First-principles data

- solid Ga(thd)3, molecular crystal, space group C2/c, 4 formula units per primitive cell, hypothetical packing copied from the Sc analogue, an ordered model of a disordered crystal: rev-vdW-DF2 average gallium–oxygen bond length 1.978 Å, shortest intermolecular H···H distance 2.06 Å, shortest intermolecular carbon–hydrogen contact distance 2.74 Å, shortest intermolecular C···C distance 3.35 Å, shortest intermolecular gallium–carbon contact distance 4.29 Å